First-principles data

Task: estimate the r2SCAN+rVV10//rev-vdW-DF2 result for the reaction RhCp(CO)2* → Rh(cyclo[CCHCHCHCH])(CO)2* + H* on Rh(211) precovered with 7.9 O per nm² (1.78 nm² cell) (remark: the same calculation in rev-vdW-DF2 missed its lab check on clean surfaces' barriers; the layer rearranges into a higher form than its reference, and a lower one may exist; the clean surface was searched harder than the layer; the slab's lower magnetic state isn't used).
Answer: energy of the transition state less that on the clean surface, both relative to the gas 2.90 eV

Q: What does rev-vdW-DF2 give for the bond-breaking step CH$_3$CH$_2$I* → CH$_2$CH$_2$I* + hydrogen adatom on molybdenum (110) with a preadsorbed PF$_3$ density of 3.6 nm⁻² (1.12 nm² cell) (remark: this method missed its lab check on clean surfaces' barriers; the clean surface's value is doubtful; the saddle is mainly another motion than the bond's breaking; further bonds break past the saddle)?
A: The energy of the transition state less that on the clean surface, both relative to the gas is -0.14 eV.